{"formula": "InGaZnO₄", "sg": "P2/m, No. 10", "case": "aluminum–oxygen defect pair (Al_Ga–Oᵢ), Ga and Zn ordered in rows, charge +1, spin 1/2, about Cs symmetry, nucleus: O with 1 O at 1.31 Å, 1 Al at 1.95 Å and 1 In at 2.36 Å, part of the defect and with the most spin", "xc": "DD-PBE0 on HSE06 geometries", "isotropic ¹⁷O hyperfine coupling a [MHz]": -41.0, "axial ¹⁷O hyperfine coupling b (A∥ = a + 2b) [MHz]": -84.3, "net spin on the atom (in its Voronoi cell) [electrons]": 0.479}
{"formula": "ion-pair process e⁻ + LaCl₃(OH₂) → [LaCl₃]⁻ + [H₂O]⁺ + e⁻ (gas phase)", "xc": "PBE0-D3(BJ)//ωB97X-D3(BJ)", "remark": "not checked against measurements", "thermochemical threshold energy at 0 K [eV]": 11.91}
{"formula": "interstitial H in amorphous Ga-Zn oxide (Ga:Zn = 2:1)", "case": "168-atom sample no. 6", "xc": "HSE06 (relaxed in HSE06)", "remark": "a learned potential made the glass; not checked against measurements; the RPA puts such levels lower in energy", "transition level below conduction band (+1/-1, between each charge's most stable site, counting only the hydride at -1) [eV]": -0.32, "transition level below conduction band (+1/-1, between each charge's most stable site) [eV]": -0.13}
{"formula": "Σ3 asymmetric tilt GB in fcc Rh, (557̄) plane of one grain facing (1̄1̄3) of the other, tilt axis [11̄0]", "xc": "RPBE", "remark": "not checked against measurements", "work of separation [J/m²]": 3.08}
{"formula": "cubic Laves phase Au₂Pb", "case": "structure optimized with r2SCAN", "xc": "LAK + Boltzmann transport with a constant relaxation time", "remark": "the same calculation in r2SCAN missed its lab check on Hall coefficients for a constant mean free path", "ordinary weak-field Hall coefficient at 295 K (negative if electron-like) [×10⁻¹⁰ m³/C]": -3.44}
{"formula": "indium zinc oxide (amorphous, 1 In per 1 Zn)", "case": "O atom (bonded to 1 In and 3 Zn; 2.49 Å from the defect) at interstitial H (charge +1; as a hydroxyl; nearest metals Zn at 2.5 Å, In at 2.6 Å, In at 2.6 Å, Zn at 2.6 Å and Zn at 2.9 Å)", "xc": "HSE06 on r2SCAN geometries", "remark": "such values missed their lab check; a learned potential made the glass; includes a lasting rearrangement of the glass", "quadrupole coupling C_Q of ¹⁷O [MHz]": -2.58}
{"formula": "3R-MoS₂", "sg": "R3m, No. 160", "case": "ruthenium at an interstitial site (Ruᵢ), chemical potentials referenced to the elemental phases", "xc": "r2SCAN+rVV10 with HSE06 band edges", "remark": "a lower state may be missing; not checked against measurements", "formation energy with Fermi level in mid gap [eV]": 2.40, "most stable charge with Fermi level in mid gap [e]": 0.00}
{"formula": "lone Mo adatom on the Ga-alloyed Ta(110) surface, with Ga in 25% of top-layer sites", "xc": "transition-state theory on PBEsol with r2SCAN+rVV10's prefactor", "remark": "not checked against measurements; the added element's arrangement is assumed", "rate per path of hopping in the easiest direction (25 °C) [s⁻¹]": 1.4e-11, "rate per path of hopping in the easiest direction (100 °C) [s⁻¹]": 7.7e-07, "rate per path of hopping in the easiest direction (250 °C) [s⁻¹]": 0.19, "rate per path of hopping in the easiest direction (400 °C) [s⁻¹]": 190}
{"formula": "ion-pair production in the gas phase (e + GaHF → GaH⁺ + F⁻ + e)", "xc": "ωB97M-V//ωB97X-D3(BJ)", "remark": "not checked against measurements", "thermochemical threshold energy at 0 K [eV]": 9.07}
{"formula": "Mo", "sg": "Im3̄m, No. 229", "case": "step along [-111] on the (211) surface, no reconstruction, monolayer-high, from the (312) vicinal surface with 6.6 Å wide terraces", "xc": "RPBE on rescaled PBEsol geometries", "remark": "the same calculation in r2SCAN+rVV10 missed its lab check", "step formation energy per period [meV]": 166, "step formation energy per length [meV/Å]": 60.5}
{"formula": "monoclinic HfO₂", "case": "oxygen vacancy (V_O), charge 0, on the O site with 4 Hf at 2.14 to 2.25 Å, atom: Hf with 6 O at 2.04 to 2.23 Å, 2.1 Å from the defect", "xc": "HSE06 ΔSCF on r2SCAN geometries", "remark": "such values missed their lab check, which had only other elements; the frozen core may make Hf's shifts 10 to 20% too large", "core-level Hf 4f binding-energy shift (relative to the perfect crystal) [eV]": -0.72}
{"formula": "substitutionally Pb-doped Σ5 (210)[001] symmetric tilt GB in fcc Al", "case": "GB coverage of one Pb atom per 0.18 nm², uniaxial strain along the GB normal at 0 K with no lateral strain, 32-site bicrystal supercell, shortest dimension 4.0 Å, 15 Å between GBs, zero strain at the solute-free bicrystal length, positive in tension", "xc": "DFT (PBEsol)", "normal stress (at 0% strain) [GPa]": -5.1, "normal stress (at 3% strain) [GPa]": -1.7, "normal stress (at 6% strain) [GPa]": 1.4, "normal stress (at 9% strain) [GPa]": 3.7, "normal stress (at 12% strain) [GPa]": 4.9, "normal stress (at 15% strain) [GPa]": 5.8}
{"formula": "rutile SnO2", "sg": "P42/mnm", "case": "In on Sn's site, charge -1, no free-carrier scattering, 1e20 defects/cm³, averaged over directions", "xc": "PBEsol (partly with r2SCAN force constants) + T-matrix and Boltzmann transport", "remark": "the same calculation in r2SCAN missed its lab check on dopants that give free carriers; the defect's scattering is probably a little low", "reduction of the lattice thermal conductivity at 300 K [%]": 6.0, "added thermal resistivity at 300 K [m K/kW]": 1.7}
{"formula": "V_O in a-In-Ga-Zn-O (In:Ga:Zn = 4:2:3)", "case": "site average", "xc": "r2SCAN meta-GGA", "remark": "a learned potential made the glass; probably too shallow; leaves out levels buried in the valence band, so may be too shallow; some of its traps are shallow in r2SCAN, and may ionise in a larger cell", "filled Kohn-Sham defect level relative to the conduction band minimum (charge 0) [eV]": -0.52}
{"formula": "densified amorphous SiO2", "case": "one NH3 molecule", "xc": "PBE0-D3(BJ) on r2SCAN+rVV10 geometries", "remark": "not checked against measurements; the glass is a bond-switching model; in some cells a lower path may be missing, or one of the path's saddles is unconfirmed, so the barrier may be too low", "barrier to permeation (highest point of the easiest path through the glass, relative to the free gas, median over 5 cells) [eV]": 0.95, "barrier to diffusion (highest point of the easiest path through the glass, relative to the lowest site, median over 5 cells) [eV]": 1.55}
{"formula": "aqueous conversion of [TiO(C7H3NO4)(H2O)3] (pentagonal bipyramidal, singlet, ligand bound by 2 carboxyl O and 1 ring N) to [Ti(C7H3NO4)(OH)2(H2O)] (octahedral, singlet, ligand bound by 2 carboxyl O and 1 ring N)", "case": "balanced by liquid water; ligand, in any protonation state: dipicolinate", "xc": "ωB97M-V/SMD//B3LYP-D4 with 12 explicit outer waters and a learned potential's vibrations", "remark": "not checked against measurements; unsure by about 10 kJ/mol", "standard Gibbs energy change at 25 °C [kJ/mol]": 12.0}
{"formula": "non-crystalline Si₃N₄ with surface concentrations [NH₂] = 4.3 nm⁻² and [NH] = 4.3 nm⁻²", "case": "etch step (*N)3Si(NH2) + HF(g) + H2O(g) → (*N)3SiF + H2O(g) + NH3(g) (HF replacing NH2, with H2O as the proton's relay), scission of the 1.73 Å bond at the Si with starting Si-N bonds of 1.73, 1.73, 1.79 and 1.79 Å, in-plane cell area 1.16 nm²", "xc": "HSE06-D3(BJ)//r2SCAN+rVV10", "remark": "r2SCAN+rVV10 missed its lab check on barriers; a higher saddle may lie on the way; its edge-sharing tetrahedra may be unusually reactive; one patch of a glass that a learned potential made; one site of one small amorphous model; the saddle covers only a later part of the step; the surface is metastable, as it has a lower form", "activation barrier (from the adsorbed state) [eV]": 1.27, "transition-state energy (relative to the separated reactants) [eV]": -0.42}
{"formula": "CHCOH* dissociation to CCOH* + H* at the (211) surface of iridium", "xc": "RPBE//rev-vdW-DF2", "remark": "not checked against measurements", "reaction energy (each species adsorbed separately) [eV]": -0.27}
{"formula": "Pt(MeCp)Me3 adsorbed on Si(111), with one H on each top Si atom", "case": "undissociated, 0.87 molecules/nm²", "xc": "r2SCAN+rVV10", "net Bader charge on the adsorbate [e]": -0.01, "vacuum level shift on adsorption [eV]": -0.14}
{"formula": "post-reaction complex of the ligand exchange AlH(CH₃)₂ + SiCl₄ → AlH(CH₃)Cl + SiCl₃CH₃ in the gas phase", "case": "calculated as a singlet", "xc": "PW6B95-D3(BJ)//ωB97X-D3(BJ)", "remark": "not checked against measurements", "enthalpy at 298 K relative to the separated reactants [kJ/mol]": -133.2}
{"formula": "gaseous GeMe2(OPh)", "case": "name: dimethyl(phenoxo)germanium", "xc": "ωB97M-V//ωB97X-D3(BJ)", "remark": "not checked against measurements", "adiabatic electron affinity [eV]": 2.02}
{"formula": "a-In–Ga–Zn–O with cation ratio In:Ga:Zn = 2:1:2", "case": "14 Ga atoms, undefected host, quenched structure no. 2", "xc": "r2SCAN meta-GGA", "remark": "such values missed their lab check; a learned potential made the glass", "mean size of the quadrupole coupling C_Q of ⁷¹Ga (over all) [MHz]": 17.2, "mean size of the quadrupole coupling C_Q of ⁷¹Ga (over the 7 bonded to 4 O) [MHz]": 15.5, "mean size of the quadrupole coupling C_Q of ⁷¹Ga (over the 7 bonded to 5 O) [MHz]": 18.9}
{"formula": "wurtzite BeO", "case": "beryllium-site phosphorus (P_Be), under the most favourable growth conditions for the dopant, Δμ_P = 0 eV and Δμ_Be = -2.5 eV relative to the elemental phases", "xc": "r2SCAN with HSE06 band edges", "remark": "an unsure finite-size correction; not checked against measurements", "formation energy with Fermi level at valence band top (charge +3) [eV]": -7.08, "formation energy with Fermi level at valence band top (charge +2) [eV]": -2.25, "formation energy with Fermi level at valence band top (charge -3) [eV]": 27.98}
{"formula": "CH₃C(CH₂)NC* dissociation to CH₃C(CH)NC* + H* at the (111) surface of nickel", "xc": "harmonic transition-state theory on optB88-vdW//rev-vdW-DF2", "remark": "the same calculation in rev-vdW-DF2 missed its lab check on barriers", "log10 of the forward rate constant in s⁻¹ (200 °C)": 8.9, "log10 of the forward rate constant in s⁻¹ (300 °C)": 9.8, "log10 of the forward rate constant in s⁻¹ (400 °C)": 10.4, "log10 of the backward rate constant in s⁻¹ (300 °C, per site at unit coverages)": 7.7}
{"formula": "gas-phase dissociative electron attachment e⁻ + HtBu-amd → tBu-amd + H⁻", "case": "parent molecule: N,N'-di-tert-butylacetamidine", "xc": "B2GP-PLYP-D3(BJ)//ωB97X-D3(BJ)", "remark": "not checked against measurements", "thermochemical threshold energy at 0 K [eV]": 3.71}
{"formula": "SiH₄ on the 2×1 reconstructed Ge(100) surface terminated by one Cl per dimer atom", "case": "undissociated, 0.78 molecules/nm²", "xc": "r2SCAN+rVV10", "net Bader charge on the adsorbate [e]": 0.01, "vacuum level shift on adsorption [eV]": 0.00}
{"formula": "wurtzite GaN", "sg": "P6₃mc, No. 186", "case": "nitrogen self-interstitial (Nᵢ), charge +2, spin 1/2, about C1 symmetry, nucleus: Ga with 4 N at 1.92 to 1.95 Å, 5.38 Å from the atom with the most spin", "xc": "DD-PBE0 on HSE06 geometries", "quadrupole coupling eQVzz/h of ⁶⁹Ga [MHz]": -10.3, "net spin on the atom (in its Voronoi cell) [electrons]": 0.003}
{"formula": "bis(1-dimethylamino-2-methyl-2-propoxo)nickel adsorbed on hydroxylated α-Al2O3(0001), with 15.3 bridging OH per nm²", "case": "undissociated, 0.73 molecules/nm²", "xc": "r2SCAN+rVV10", "shortest nonbonded distance from adsorbate H to surface O [Å]": 2.09}
{"formula": "interstitial C at the NiAl(110)/Ta-terminated WC-type TaN(0001) interface", "case": "interfacial solute density of one atom per 1.51 nm², 13:20 surface cells in coincidence at 16.1°, TaN side strained by 1.5% and -0.6%", "xc": "r2SCAN meta-GGA", "remark": "not checked against measurements; an idealized interface, with no sites tried inside the TaN", "segregation energy from an interstitial site in bulk NiAl (negative if bound) (most stable site) [eV]": -3.01}
{"formula": "vacant O site near the junction of GeO₂ with the (001) surface of Ge", "case": "4.9 Å from interface 2 in a-GeO₂, coordinated by 2 Ge", "xc": "HISS", "remark": "one site in one model; one charge is only metastable; the same calculation in HSE06 missed its lab check", "transition level above valence band of Ge (0/-1) [eV]": 1.46}
{"formula": "indium zinc oxide (amorphous, 1 In per 5 Zn)", "case": "Zn atom (bonded to 4 O at 1.94 to 1.98 Å) (the higher in coupling of 2 such), undefected host, quenched structure no. 1", "xc": "LAK on r2SCAN geometries", "remark": "such values missed their lab check; a learned potential made the glass", "quadrupole coupling C_Q of ⁶⁷Zn [MHz]": 11.9}
{"formula": "gas-phase dissociation nBuOH → nPr + CH2OH", "case": "parent molecule: 1-butanol", "xc": "B2GP-PLYP-D3(BJ)//ωB97X-D3(BJ)", "remark": "not checked against measurements", "bond dissociation energy at 0 K [eV]": 3.52}